Within PBEsol, La2ScZrP4 (P2/m) is found to have an elastic-constant Debye temperature TD of 402.6 K. Within PBEsol, Ba₂LaHfO₆ (C2/m) is found to have an elastic-constant Debye temperature TD of 326.4 K. Sr2GeSiN4 (I-4) was studied in PBEsol, where its elastic-constant Debye temperature TD equals 500.8 K. LaAgZn₂ (R3m) was studied in PBEsol, where its elastic-constant Debye temperature TD equals 200.7 K.